Computed values

compound; symmetry; case; method; remark; relative volume change [%]
TaYO₄; P4̄m2, tetragonal; under 2.5 GPa; r²SCAN; -; -1.288
V5Te4; I4/m; at 1.5 GPa; r²SCAN; doubtful; -2.812
Ga₂Pt₄TaSc; P6̄m2, hexagonal; under 9 GPa; r²SCAN; -; -4.105
Ni₇Fe₆Pt; P4/mmm, tetragonal; under 1.5 GPa; r²SCAN; -; -0.730
Y₄SnS₇; P3̄m1, trigonal; under 1.5 GPa; r2SCAN+rVV10; -; -3.618
urea (CH₄N₂O); -; under 2 GPa; HSE06+D3; -; -8.348
Ga₅AlN₅As; P3m1, trigonal; under 12 GPa; r2SCAN+rVV10; -; -6.409
Ge₃Si₂C; P3m1, trigonal; under 6 GPa; r²SCAN; -; -5.523
Hf₃Ge₂; P4/mbm, tetragonal; under 10 GPa; r²SCAN; -; -6.121
MoSrPO₂; P4/mmm, tetragonal; under 4 GPa; r²SCAN; -; -2.564
AlKSe₂; I4̄2d, tetragonal; under 8 GPa; HSE06; -; -19.67
Mo6Co7; R-3m; at 4.5 GPa; PBEsol; -; -1.486
VAuS₂; R3̄m, rhombohedral; under 15 GPa; r²SCAN; -; -11.63
ordered GaTe₀.₁₂₅Se₀.₅S₀.₃₇₅; P3m1, trigonal; under 1 GPa; HSE06+D3; -; -3.967
CdPbS₂; P3m1, trigonal; under 0.5 GPa; r²SCAN; -; -1.162
AgNiIn2; P3m1; at 16 GPa; r²SCAN; -; -13.89